First-principles data

Crystal  System  Method  Remark  Film thickness from the topmost atom of the uncoated substrate to the topmost atom of the monolayer, ignoring hydrogen [Å]
bare α-Al2O3(0001)  ordered monolayer of the carboxylic acid C12H24O3 (R-COOH → RCOO* + H*, R = 11-hydroxyundecyl, H* on a surface anion), 3.41 molecules per nm², 2 per cell  rev-vdW-DF2  this kind of calculation missed its lab check  11.8
bare TiN(100) surface  ordered monolayer of the phosphonic acid C12H27O3P (R-PO(OH)2 → RPO3H* + ½ H2, R = dodecyl), molecular coverage 3.74 nm⁻², 1 per periodic cell  rev-vdW-DF2  this kind of calculation missed its lab check  12.6
bare (001)-oriented monoclinic HfO2 surface  ordered monolayer of the carboxylic acid C13H26O2 (R-COOH → RCOO* + H*, R = dodecyl, H* on a surface anion), molecular coverage 3.79 nm⁻², 1 per periodic cell  rev-vdW-DF2  this kind of calculation missed its lab check; includes a rearrangement of the surface  11.4
bare anatase TiO2(101)  ordered monolayer of the alcohol C12H26O (R-OH → RO* + H*, R = dodecyl, H* on a surface anion), 2.58 molecules per nm², 1 per cell  rev-vdW-DF2  this kind of calculation missed its lab check; protons moved, so the layer isn't quite the equation's product  8.1
bare Ru(0001)  ordered monolayer of the phosphonic acid C2H7O3P (R-PO(OH)2 → RPO3H* + ½ H2, R = ethyl), 4.54 molecules per nm², 2 per cell  rev-vdW-DF2  this kind of calculation missed its lab check  5.0
bare Cu2O(111) surface  ordered monolayer of the thiol C12H23F3S (R-SH → RS* + H*, R = 12,12,12-trifluorododecyl, H* on a surface anion), molecular coverage 3.23 nm⁻², 1 per periodic cell  rev-vdW-DF2  this kind of calculation missed its lab check; a non-stoichiometric surface may be more stable; includes a rearrangement of the surface  12.2
bare Cu(111)  ordered monolayer of the thiol C6H6S (R-SH → RS* + ½ H2, R = phenyl), 5.21 molecules per nm², 2 per cell  rev-vdW-DF2  this kind of calculation missed its lab check; without the metal adatoms that real thiolates bind  6.0
clean Mo(110) single-crystal surface  ordered monolayer of the alkyne C14H26 (R-C≡CH → RCC* + ½ H2, R = dodecyl), molecular coverage 4.77 nm⁻², 1 per periodic cell  rev-vdW-DF2  this kind of calculation missed its lab check  14.7
clean Co(0001) single-crystal surface  ordered monolayer of the phosphonic acid C8H19O3P (R-PO(OH)2 → RPO3H* + ½ H2, R = octyl), molecular coverage 4.76 nm⁻², 1 per periodic cell  rev-vdW-DF2  this kind of calculation missed its lab check  12.5
bare W(110)  ordered monolayer of the alcohol C4H10O (R-OH → RO* + ½ H2, R = butyl), 3.54 molecules per nm², 1 per cell  rev-vdW-DF2  this kind of calculation missed its lab check  4.6
bare (001)-oriented monoclinic WO3 surface  ordered monolayer of the alcohol C10H5F17O (R-OH → RO* + H*, R = 1H,1H,2H,2H-perfluorodecyl, H* on a surface anion), molecular coverage 3.69 nm⁻², 2 per periodic cell  rev-vdW-DF2  this kind of calculation missed its lab check; protons moved, so the layer isn't quite the equation's product  12.8
clean Au(111) single-crystal surface  ordered monolayer of the thiol C11H24S (R-SH → RS* + ½ H2, R = undecyl), molecular coverage 4.58 nm⁻², 1 per periodic cell  rev-vdW-DF2  this kind of calculation missed its lab check; without the metal adatoms that real thiolates bind; without the herringbone reconstruction  13.1
clean Ta(110) single-crystal surface  ordered monolayer of the carboxylic acid C19H38O2 (R-COOH → RCOO* + ½ H2, R = octadecyl), molecular coverage 3.72 nm⁻², 2 per periodic cell  rev-vdW-DF2  this kind of calculation missed its lab check; a carboxylate has bent over, and binds through its carbon too  17.3
α-cristobalite SiO2(101) with 4.9 single silanols per nm²  ordered monolayer of the aminosilane C11H19NSi (O-H* + R-SiMe2(NMe2) → O-SiMe2R* + HNMe2, R = benzyl), 2.45 molecules per nm², 2 per cell  rev-vdW-DF2  this kind of calculation missed its lab check  5.8
bare wurtzite ZnO(10-10)  ordered monolayer of the phosphonic acid C8H19O3P (R-PO(OH)2 → RPO3H* + H*, R = octyl, H* on a surface anion), molecular coverage 3.98 nm⁻², 2 per periodic cell  rev-vdW-DF2  this kind of calculation missed its lab check; a proton has passed between the heads, so the equation gives their average form  10.8
Si(111):H (1 H per topmost Si)  ordered monolayer of the alkyne C20H38 (Si-H* + R-C≡CH → Si-CH=CHR*, R = octadecyl), molecular coverage 5.21 nm⁻², 2 per periodic cell  rev-vdW-DF2  this kind of calculation missed its lab check  20.5